Computed values

* Mg2Pt3Sn2 in R3m: r²SCAN nearest neighbours (Mg–Pt) 2.69 Å, nearest neighbours (Pt–Sn) 2.70 Å
* Ho5Co4Si14 in P21/c: r²SCAN nearest neighbours (Co–Si) 2.27 Å, nearest neighbours (Si–Si) 2.39 Å, nearest neighbours (Ho–Si) 2.88 Å